Calculated properties

Compound	Space group	Case	Theory	Remark	Result
Ga-Zn-O in the amorphous phase (Ga:Zn at. ratio 1:1)	-	O atom (neighbours Ga at 1.85 Å (which has 4 O), Zn at 2.03 Å (4 O), Zn at 2.04 Å (4 O), Zn at 2.07 Å (5 O)), quenched sample no. 8, free of defects, convolved with a 1 eV broadening function, energies calibrated on the observed peak of ZnO	r2SCAN with half a core hole	not checked against measurements; a learned potential made the glass	X-ray absorption cross-section σ at O K-edge peak 1 of 2 1.24 Mb; O K-edge XAS peak cross-section (peak 2 of 2) 0.69 Mb
O_i near the a-Al$_{2}$O$_{3}$/a-InGaZn$_{4}$O$_{7}$ interface	-	4.4 Å from interface 1 in a-Al$_{2}$O$_{3}$, bonded to 3 Al for q = +2 and to 4 Al for q = -2	hybrid DFT (HSE06)	one site in one model; a metastable level; the defect moves or rebonds away from this site; this method missed its lab check	(0/-1) charge transition level above the a-InGaZn$_{4}$O$_{7}$ VBM 2.31 eV; E$_{C}$ − E$_{t}$ (0/-1, a-InGaZn$_{4}$O$_{7}$) 0.17 eV; (0/-1) charge transition level above the a-Al$_{2}$O$_{3}$ VBM 2.28 eV; E$_{C}$ − E$_{t}$ (0/-1, a-Al$_{2}$O$_{3}$) 3.16 eV
bare α-Al2O3(0001)	-	reaction SiH2(NHtBu)2 → SiH2(NHtBu)* + NHtBu* (dissociative adsorption), calculated in a cell of 1.37 square nanometers	r2SCAN+rVV10	not checked against measurements	ΔE$_{rxn}$ relative to the separated reactants, best site found -3.01 eV
In-Zn-O in the amorphous phase (In:Zn at. ratio 5:1)	-	O atom (bonded to 4 In at 2.03 to 2.28 Å), melt-quench model no. 5, without defects	LAK on r2SCAN geometries	such values missed their lab check; a learned potential made the glass	electric quadrupole coupling constant C_Q of the O-17 nucleus -3.21 MHz
SiGe (F-43m) with Mg replacing 3.12% of the Si atoms (7.3×10²⁰ cm⁻³)	-	ordered alloy phase, periodic dopants in the neutral charge state, undoped r2SCAN lattice vectors, spin-orbit effects omitted	TASK on r2SCAN geometries	not checked against measurements	doping-induced shift of the lowest sublevel of the split valence band edge -0.626 eV; Bloch spectral weight of the lowest level of the split VBM 21 %; dopant-induced energy shift of the second-lowest-lying state split from the valence-band edge 0.287 eV; Bloch spectral weight of the second level of the split VBM in order of increasing energy 77 %
the gas-phase dissociation LaCp2H⁻ → LaCpH⁻ + Cp	-	-	ωB97M-V//ωB97X-D3(BJ)	not checked against measurements	dissociation energy D_0 4.29 eV
wet-etch step in which aqueous F⁻ together with NH$_{4}$⁺ breaks the Si-Ge bond of SiH$_{2}$(GeH$_{3}$)-GeH$_{3}$ (cluster model for SiGe)	-	extra explicit H2O: 3, etchant: 1 mol/L, preassociated, mechanism: associative	LC-ωPBE-D3(BJ)/SMD//B3LYP-D4	this method missed its lab check; the change with temperature is unreliable; ωB97M-V's barriers for Ge and SiGe are far above those from measured etch rates	base-10 logarithm of the per-bond Eyring rate in s⁻¹ at 80 °C and a pre-associated etchant concentration of 1 mol L⁻¹ -3.6
[Ni(C$_{2}$H$_{8}$N$_{2}$)$_{3}$]2+ (solvent: water)	-	octahedral, triplet, ligand bound by 6 amine N; ligand, in any protonation state: ethylenediamine	ωB97M-V/SMD//B3LYP-D4 with no outer waters	-	Wiberg index of the nickel–amine nitrogen bond 0.19
fluorinated wurtzite ZnO(10-10) slab, 11.9 F per nm²	-	surface Zn atom (bonded to O and 2 F, and to F of the adsorbate; 1.2 Å below the adsorbate-free surface's top heavy atom) beside intact adsorbed MoF6, adsorbate coverage of 0.75 per nm²	HSE06 ΔSCF on r2SCAN+rVV10 geometries	its lab check passed, but had no case like this; the surface is metastable, as it has a lower form; partly dissociated, with a bond stretched by over 18%; its calibration, in a metal, may not carry over; at best metastable, as a reacted form is lower; a bond of the surface opens	Zn 2p3/2 core-level binding energy (CLBE, from the surface's pre-adsorption vacuum level, aligned to one measured peak) 1028.58 eV
otherwise H-covered Si(110)	-	band of the antisymmetric Ge-H stretch of GeH3 bonded to Si (2 modes per cell) at the reacting site after the step Ge2H6(g) → GeH3* + GeH3* (at two top atoms that face each other across a trough (bare Si and bare Si)), 1.3 nm² cell	rev-vdW-DF2	the product may have lower forms	mean bond distance of the stretching bonds 1.539 Å
OH-terminated α-cristobalite SiO$_{2}$(101) bearing 4.9 single Si–OH groups per square nanometer	-	Al atom (bonded to 3 C, and to O of the surface) of intact adsorbed Al(iPr)3, adsorbate coverage of 0.61 per nm²	PBEsol ΔSCF on r2SCAN+rVV10 geometries	not checked against measurements	core-level Al 2p3/2 binding-energy shift (relative to Al bonded to 3 C in gaseous Al(iPr)3) -1.37 eV
wurtzite gallium(III) nitride	-	Mg$_{\mathrm{Ga}}$–V$_{\mathrm{Ga}}$, M$_{tot}$ = 0 μ_B at q = 0, M$_{tot}$ = 1 μ_B at q = -1, metastable state at q = -1	DD-r2SCAN	-	configuration coordinate displacement ΔQ for the 0/-1 transition 2.24 amu^½ Å; largest atom displacement on changing charge state, 0/-1 0.17 Å
A-type lanthana	-	C$_{\mathrm{O}}$ center, M$_{tot}$ = 1 μ_B at q = +5, M$_{tot}$ = 0 μ_B at q = +4, metastable state at q = +5	hybrid DFT (HSE06)	it has rearranged away from the named sites; one charge is never the lowest (negative U); an unsure charge correction; such values missed their lab check	ħω_eff, charge state q = +5, along the +5/+4 configuration coordinate 25 meV; lattice relaxation energy in charge state +4, starting from the relaxed structure of charge state +5 1.63 eV; Huang–Rhys S of the final charge state +4 after a vertical transition at the geometry of charge state +5 46; ħω_eff, charge state q = +4, along the +5/+4 configuration coordinate 32 meV; emission bandwidth at 0 K for electron capture by a center of charge +5 0.56 eV
Zr(CH$_{3}$)$_{2}$* splitting into Zr(CH$_{3}$)* and CH$_{3}$* on the (110) facet of D0₂₃-ZrAl$_{3}$, Al-terminated	-	-	r2SCAN+rVV10//rev-vdW-DF2	the same calculation in rev-vdW-DF2 missed its lab check; the saddle has no imaginary mode on a rigid slab	activation energy from the adsorbed reactant 1.11 eV
adsorbate-free Ta(110)	-	surface Ta atom (bonded to 10 Ta, and to O and C of the adsorbate; 0.1 Å above the adsorbate-free surface's top heavy atom) beside intact adsorbed acetylacetone (enol), adsorbate coverage of 0.81 per nm²	r2SCAN on r2SCAN+rVV10 geometries	-	atoms-in-molecules (AIM) charge on Ta in the ground state 0.35 e; Q$_{Bader}$ of Ta (final state, incl. core-hole charge) -0.36 e
monoclinic hafnia	-	In$_{\mathrm{Hf}}$–Lu$_{\mathrm{Hf}}$, charge -1, spin 1/2, about C1 symmetry, nucleus: In with 7 O at 2.11 to 2.38 Å, part of the defect, 2.28 Å from the atom with the most spin	PBEsol on HSE06 geometries	this charge is never the stable one	¹¹⁵In nuclear quadrupole coupling constant 89.6 MHz; site spin magnetisation (Voronoi-cell integration) -0.003 electrons
amorphous GeSe2	-	one NH3 molecule, at one cell's lowest site, centred 2.62 Å from the nearest atom of the undisturbed glass, closest contact N to Ge 2.25 Å, at rest	r2SCAN+rVV10	a learned potential made the glass	highest harmonic vibrational wavenumber of the guest in the rigid glass 3460 cm^-1; 2nd highest guest harmonic frequency in the frozen-host approximation 3400 cm^-1; 3rd highest harmonic eigenfrequency of the guest with the glass immobilised 3290 cm^-1; 4th highest harmonic frequency of the guest (host atoms fixed) 1600 cm^-1; 5th highest harmonic frequency of the guest (host atoms fixed) 1570 cm^-1; 6th highest harmonic frequency of the guest (host atoms fixed) 1250 cm^-1
the aqueous cleavage of the Si-N bond of Si(OH)3-NHSiH3 (a cluster model of silicon nitride) by HF2⁻	-	2 further explicit waters, etchant at 1 mol/L, associative path	PBE0-D3(BJ)/SMD//B3LYP-D4	this method missed its lab check	relative Gibbs energy of the post-reaction complex (25 °C, separated reactants as zero) -30.2 kJ/mol
ethylenediamine-assisted Si–O hydrolysis step in the aqueous etching of SiO$_{2}$ (modeled by the Si(OSiH$_{3}$)$_{3}$-OH cluster)	-	associative pathway, second alternative to the lowest one located, 3 additional explicit waters, etchant concentration 1 mol/L	ωB97M-V/C-PCM//B3LYP-D4	this method missed its lab check	overall free-energy barrier ΔG‡ (25 °C, largest climb from the reactants or any earlier minimum) 55.1 kJ/mol
O vacancy near an interface of the HfO$_{2}$/SiO$_{2}$/Si(001) stack	-	d = 0.4 Å into a-SiO$_{2}$ from the second SiO$_{2}$–HfO$_{2}$ interface (#3), site coordinated by 2 Hf and 1 Si	hybrid DFT (HSE06)	one site in one model; not converged with the cell's size; this method missed its lab check	effective correlation energy U_eff at charge state +1 -2.41 eV
amorphous In-Ga-Zn oxide (In:Ga:Zn = 3:2:1)	-	O atom (bonded to 2 In, 1 Ga and 1 Zn; 3.49 Å from the defect) at an O vacancy with one H 2.3 Å away (charge -1; as H on metal; the missing O was bonded to 2 In and 2 Ga; the metals nearest to the vacant site are In at 1.8 Å, Ga at 2.2 Å, In at 2.4 Å, Ga at 2.4 Å and In at 2.8 Å)	HSE06 on r2SCAN geometries	such values missed their lab check; a learned potential made the glass; metals trap two of the electrons, and in HSE06 such forms are almost never as stable as charge +1; the sign means little, as η is near 1	electric quadrupole coupling constant C_Q of the O-17 nucleus 2.28 MHz
pristine In$_{0.5}$Ga$_{0.5}$As(110)	-	Si atom (bonded to N and 3 C) of intact adsorbed SiMe3(NMe2), adsorbate coverage of 0.69 per nm²	HSE06 ΔSCF on r2SCAN+rVV10 geometries	not checked against measurements; the alloy is an ordered stand-in	E$_{B}$(Si 2p3/2) − E$_{B}$(Si 2p3/2, Si bonded to N and 3 C in SiMe3(NMe2) gas) 0.20 eV
zinc-blende ZnS	-	Al$_{\mathrm{Zn}}$–V$_{\mathrm{Zn}}$, at the lowest point of the migration energy curve	DFT (r2SCAN)	not checked against measurements	relaxation volume in charge state -1 with the Fermi level at the valence band maximum -9.0 Å^3; relaxation volume ΔV$_{rel}$ of the -1 charge state, Fermi energy at the conduction band edge -18.4 Å^3
P at the coincidence interface of Ru(0001) with TiN(001)	-	one solute atom per 1.01 nm², matched at 16:11 surface cells, rotated by 4.3°, TiN strained by 3.1% and -0.2%	DFT-PBEsol	not checked against measurements; an idealized interface, with no sites tried inside the TiN	impurity segregation energy from substitutional solution in bulk ruthenium, energetically most favourable site (negative if bound) -2.02 eV
Si2N2O	Cmc21	Co on Si's site, charge +1, spin 3, about C1 symmetry, nucleus: Si with 1 O at 1.61 Å and 3 N at 1.71 to 1.76 Å, 3.22 Å from the atom with the most spin, mean of 2 alike	hybrid DFT (HSE06)	the isotropic part lacks core polarization	Si-29 contact hyperfine constant 3.82 MHz; anisotropic ²⁹Si hyperfine constant b (A∥ = a + 2b) -0.35 MHz
C penetration TS at TiSi(210) (Si/Ti-terminated)	-	axes b < c < a, 1.0 C atoms/nm², between its most stable site on the surface and that up to 2.15 Å deep	rev-vdW-DF2	-	greatest distance moved by a host atom 0.35 Å; host-lattice strain energy 0.83 eV
cubic yttria	#206	F$_{\mathrm{O}}$–Ge$_{\mathrm{Y}}$, charge -1, spin 1/2, on the Y site with 6 O at a mean 2.28 Å, about C1 symmetry, nucleus: Y with 6 O at 2.28 to 2.32 Å, 3.29 Å from the atom with the most spin	hybrid DFT (HSE06)	the isotropic part lacks core polarization	smallest-magnitude principal value of the ⁸⁹Y hyperfine tensor 0.68 MHz; ⁸⁹Y HFC principal value (middle in magnitude) 1.15 MHz; ⁸⁹Y hyperfine A-tensor eigenvalue of largest magnitude -1.40 MHz
Bi$_{2}$O$_{2}$Se (bismuth oxyselenide)	#139	decohesion between adjacent (101) planes, anti-ThCr2Si2-type structure, cut between atomic planes 1.10 Å apart, with Bi outermost on both sides	DFT (r2SCAN)	-	dangling-bond density of the as-cut surface 35.8 per nm²; constrained (uniaxial-strain) modulus M normal to the plane 150 GPa
In-Ga-O in the amorphous phase (In:Ga at. ratio 1:5)	-	O atom (bonded to 3 Ga at 1.82 to 1.96 Å) (the higher in coupling of 2 such), melt-quench model no. 5, without defects	LAK on r2SCAN geometries	such values missed their lab check; a learned potential made the glass	electric quadrupole coupling constant C_Q of the O-17 nucleus 5.64 MHz
zinc-blende indium(III) phosphide	#216	O$_{\mathrm{P}}$–Sn$_{\mathrm{In}}$, lowest formation energy configuration for each q	DD-r2SCAN	-	defect relaxation volume for q = 0 -15.7 Å^3; slope of the defect formation energy versus biaxial strain in the (001) plane (tensile positive) for charge state 0 63 meV/%; strain derivative of the defect formation energy for uniaxial stress along [110] (tensile strain positive), charge state 0, minimum over defect orientations -15 meV/%; strain sensitivity of the defect formation energy under [110] uniaxial tensile stress, signed maximum over orientations (q = 0) 78 meV/%
monoclinic ZrO2	P21/c	Be on Zr's site, net spin 1 μB at charge -1 and 0 μB at charge -2	DD-r2SCAN	it has rearranged away from the named sites; one charge is never the lowest (negative U); the host also self-traps holes; from an extrapolated curve; such barriers missed their lab check, and real ones can be far lower	classical hole capture barrier at charge -2 from the configuration coordinate diagram 0.00 eV; Marcus barrier for hole capture in charge state -2 0.00 eV
GeO$_{2}$ in the amorphous state	-	one NH3 molecule	r2SCAN+rVV10	not checked against measurements; a learned potential made the glass	E$_{sol}$ (most stable site, vs. free gas, < 0 if bound, median of 5 cells) -1.36 eV; zero-point-corrected solution energy at the lowest-energy site (gas-phase reference, negative when bound, median over 5 cells) -1.20 eV